First-principles data

Within PBEsol, a (010)-oriented CsSnF2Br surface in Cm, monoclinic (7.1 Å film) is found to have an ionization energy of 5.72 eV. a (001)-oriented Zn2SiF8 surface in C2/m, monoclinic (8.5 Å film) was studied in HSE06, where its ionization energy equals 10.14 eV.